{"formula": "ZnMn2Se4", "sg": "Fd-3m", "xc": "r2SCAN meta-GGA", "E_form [eV per atom]": -0.77}